Computed values

| Crystal | Space group | System | Theory | Remark | Result |
|---|---|---|---|---|---|
| Sn2Ir2Ca | #67 | point defect Zr_Ca, substitution level 1/6 | HSE | doubtful: it includes the strain energy of another functional's geometry | substitution energy E_sub 0.58 eV |
| BiY4Te3 (100) surface | #139 | 15.3 Å thick film | DFT-LDA | - | density of states N(E) averaged over approximately E_F ± 0.2 eV 0.498 states/eV per atom |
| Mg3Sc4Rh | P4/mmm | (110) surface, 9.2 Å film | r2SCAN+D3(BJ)-ATM | - | density of states N(E) averaged over approximately E_F ± 0.2 eV 0.911 states/eV per atom; max. atomic spin moment m_s 0.496 Bohr magnetons |
| Hf3CuC | Cmcm | - | PET-OMAD-S (machine-learned potential) | - | atomic volume 16.1 Å^3/atom |
| Zn5SSe2Te2 | I-4m2 | (100) surface, 8.2 Å film | HSE | - | electron affinity (EA) 3.33 eV |
| CrCuSrAs2 (100) surface | #119 | 8.0 Å thick film | HSE | - | workfunction 4.20 eV |
| AuGeP2 | #122 | - | PET-OMat-S (machine-learned potential) | - | C44 35.69 GPa; ν_VRH 0.357 |
| HfSn2F8 | - | point defect Ga_Sn in a sheet, substitution level 1/8 | GGA-PBEsol | doubtful | electron affinity (EA) 3.93 eV |